Simulation summary

* NbAsO$_{4}$ (space group P2$_{1}$/c, #14): r2SCAN+rVV10 ρ 4.82 g/cm³, energy above the lowest-energy combination of other phases -2 meV per atom, E$_{coh}$ per atom 5.79 eV/atom
* Hf$_{2}$BN (space group P$\bar{6}$m2, #187): r2SCAN ρ 12.80 g/cm³, energy above the lowest-energy combination of other phases 41 meV per atom, E$_{coh}$ per atom 7.29 eV/atom, DOS at the Fermi level 0.32 per eV per atom
* potassium sesquioxide (K$_{4}$(O$_{2}$)$_{3}$) (space group C2, #5): r2SCAN ρ 2.49 g/cm³, energy above the lowest-energy combination of other phases 1 meV per atom, E$_{coh}$ per atom 3.08 eV/atom, DOS at the Fermi level 0.67 per eV per atom
* Y$_{3}$Nb$_{6}$C$_{8}$ (space group P$\bar{3}$1m, #162): r2SCAN ρ 6.76 g/cm³, E$_{coh}$ per atom 7.13 eV/atom, DOS at the Fermi level 0.281 per eV per atom